{"compound": "AgO₁₁P₃V₂", "space_group": "C2/c, No. 15", "method": "r²SCAN+U", "electron DOS effective mass [m_e]": 4.1, "conduction-band effective DOS at 300 K [cm^-3]": 2.1e+20, "energy separation to the next conduction band of the same spin [eV]": 0.00, "separation between the spin-up and spin-down conduction band minima [eV]": 1.23, "mh [m_e]": 6.8, "mdh* [m_e]": 3.3}
{"compound": "GaNaP", "space_group": "C2/m, No. 12", "method": "r2SCAN meta-GGA", "electron DOS effective mass [m_e]": 0.40, "conduction-band effective DOS at 300 K [cm^-3]": 6.2e+18, "energy separation between the two lowest conduction bands [eV]": 0.63, "mh [m_e]": 0.65, "mdh* [m_e]": 1.2, "300 K effective density of valence-band states NV [cm^-3]": 3.5e+19}
{"compound": "BiK₄Pu₃S₈", "space_group": "R3̄m, No. 166", "method": "r²SCAN+rVV10", "electron DOS effective mass [m_e]": 15, "conduction-band effective DOS at 300 K [cm^-3]": 1.5e+21, "energy separation to the next conduction band of the same spin [eV]": 0.00, "separation between the spin-up and spin-down conduction band minima [eV]": 0.65, "mdh* [m_e]": 22, "300 K effective density of valence-band states NV [cm^-3]": 2.5e+21}
{"compound": "NdO₄Rb₅", "space_group": "Pmmn, No. 59", "method": "r²SCAN+rVV10", "electron DOS effective mass [m_e]": 0.46, "conduction-band effective DOS at 300 K [cm^-3]": 7.9e+18, "energy separation between the two lowest conduction bands [eV]": 1.50, "mh [m_e]": 3.7, "mdh* [m_e]": 3.5, "300 K effective density of valence-band states NV [cm^-3]": 1.6e+20}
{"compound": "C₁₄H₆BiClN₂O₄", "space_group": "P1̄, No. 2", "method": "r²SCAN+rVV10", "electron DOS effective mass [m_e]": 4.9, "conduction-band effective DOS at 300 K [cm^-3]": 2.8e+20, "energy separation between the two lowest conduction bands [eV]": 0.07, "mh [m_e]": 4.0, "mdh* [m_e]": 5.3, "300 K effective density of valence-band states NV [cm^-3]": 3e+20}
{"compound": "Cl₁₀Cs₄OOs₂", "space_group": "Pbca, No. 61", "method": "r²SCAN+rVV10", "electron DOS effective mass [m_e]": 20, "conduction-band effective DOS at 300 K [cm^-3]": 2.2e+21, "energy separation between the two lowest conduction bands [eV]": 0.00, "mh [m_e]": 28, "mdh* [m_e]": 9.8, "300 K effective density of valence-band states NV [cm^-3]": 7.7e+20}
{"compound": "CaCoP4O12", "space_group": "C2/c", "method": "r²SCAN+U", "electron DOS effective mass [m_e]": 27, "conduction-band effective DOS at 300 K [cm^-3]": 3.4e+21, "energy separation to the next conduction band of the same spin [eV]": 1.00, "mdh* [m_e]": 16, "300 K effective density of valence-band states NV [cm^-3]": 1.5e+21, "energy separation to the next valence band of the same spin [eV]": 0.13}
{"compound": "AlF₆HgRb", "space_group": "P312, No. 149", "method": "r2SCAN meta-GGA", "electron DOS effective mass [m_e]": 0.89, "conduction-band effective DOS at 300 K [cm^-3]": 2.1e+19, "energy separation between the two lowest conduction bands [eV]": 4.37, "mh [m_e]": 15, "mdh* [m_e]": 19, "300 K effective density of valence-band states NV [cm^-3]": 2e+21}